Computed values

r²SCAN run on amorphous InGaZnO4 (cooled at 270 K/ps), O atom (neighbours Ga at 1.83 Å (which has 4 O), In at 2.20 Å (5 O), In at 2.26 Å (7 O), In at 2.41 Å (5 O); 3.68 Å from the defect) at an O vacancy holding one H (charge 0; as H on metal; the missing O was bonded to 1 In, 1 Ga and 2 Zn; nearest metals Zn at 1.7 Å, In at 2.1 Å, Ga at 2.3 Å, Zn at 2.4 Å and In at 3.4 Å) (remark: a learned potential made the glass; it may ionize in a larger cell; this form is never the stable one in HSE06) finished: s-like net spin within the atom's PAW radius = 0.007 electrons, p-projected spin density integrated over the atomic PAW sphere = 0.047 electrons